Computed values

Compound  Symmetry  Theory  Result
orthorhombic CuInTeS  I212121  r2SCAN+rVV10  mean Bader basin volume (Cu) 15.5 Å³; mean Bader basin volume (In) 21.5 Å³; mean Bader basin volume (Te) 36.7 Å³; mean Bader basin volume (S) 26.8 Å³
monoclinic Rh7Ir3  C2/m  r²SCAN  mean Bader basin volume (Rh) 13.3 Å³; mean Bader basin volume (Ir) 15.1 Å³
Sr2ZrPt7Ge3  I-4m2  r²SCAN  mean Bader basin volume (Sr) 17.0 Å³; mean Bader basin volume (Zr) 11.7 Å³; mean Bader basin volume (Pt) 22.0 Å³; mean Bader basin volume (Ge) 16.3 Å³
Hf2MoRu5B2  P4/mbm  r²SCAN  mean Bader basin volume (Hf) 12.2 Å³; mean Bader basin volume (Mo) 13.6 Å³; mean Bader basin volume (Ru) 16.2 Å³; mean Bader basin volume (B) 7.8 Å³
orthorhombic Mg6NiPt5  Cmmm  r²SCAN  mean Bader basin volume (Mg) 5.2 Å³; mean Bader basin volume (Ni) 18.7 Å³; mean Bader basin volume (Pt) 26.6 Å³
monoclinic K3Ac2BiO6  C2/m  r²SCAN  mean Bader basin volume (K) 20.1 Å³; mean Bader basin volume (Bi) 19.7 Å³; mean Bader basin volume (Ac) 22.5 Å³; mean Bader basin volume (O) 17.5 Å³
tetragonal In12Sn3Sb  P4/mmm  r²SCAN  mean Bader basin volume (In) 25.9 Å³; mean Bader basin volume (Sn) 29.1 Å³; mean Bader basin volume (Sb) 32.4 Å³
trigonal InSbCl6  P3  r2SCAN+rVV10  mean Bader basin volume (In) 13.5 Å³; mean Bader basin volume (Sb) 18.6 Å³; mean Bader basin volume (Cl) 31.6 Å³
Y3Ir2PtZn3  P-62m  r²SCAN  mean Bader basin volume (Y) 14.6 Å³; mean Bader basin volume (Ir) 27.8 Å³; mean Bader basin volume (Pt) 25.2 Å³; mean Bader basin volume (Zn) 15.6 Å³
orthorhombic zinc metagermanate (ZnGeO3)  Pnma  r²SCAN  mean Bader basin volume (Zn) 8.6 Å³; mean Bader basin volume (Ge) 6.0 Å³; mean Bader basin volume (O) 10.6 Å³
orthorhombic palladium diselenide  -  r2SCAN+rVV10  mean Bader basin volume (Pd) 18.8 Å³; mean Bader basin volume (Se) 23.4 Å³
CoNiSi  Pnma  r²SCAN  mean Bader basin volume (Co) 10.5 Å³; mean Bader basin volume (Ni) 11.0 Å³; mean Bader basin volume (Si) 10.4 Å³